Calculated properties

La in place of Hf at the 180° domain wall on (010) in polar orthorhombic (Pca21) HfO2, with the tetragonal pattern kept and the polar layers in register, at +1% biaxial strain across the polar axis, charge -1, defect at (0, 0, 0) of the non-polar parent's cell, one defect per 53 Å² of wall, wall moving with oxygen staying in its cation tetrahedron / LDA on r2SCAN+rVV10 geometries (remark: not checked against measurements; uncorrected for its images' field, which can attract the wall) / highest overall climb for the wall to pass the defect (easier direction) 0.527 eV / highest overall climb for the wall to pass the defect (harder direction) 0.642 eV
Al in place of Hf at the 180° domain wall on (010) in polar orthorhombic (Pca21) Hf0.5Zr0.5O2, with the tetragonal pattern kept and the polar layers in register, cations ordered in planes that alternate along c, at -1% biaxial strain across the polar axis, charge -1, defect at (0, 0, 0) of the non-polar parent's cell, one defect per 53 Å² of wall, wall moving with oxygen staying in its cation tetrahedron / HSE06 on r2SCAN+rVV10 geometries (remark: not checked against measurements; the wall slides freely from some places; uncorrected for its images' field, which can attract the wall) / highest overall climb for the wall to pass the defect (easier direction) 0.450 eV / highest overall climb for the wall to pass the defect (harder direction) 0.451 eV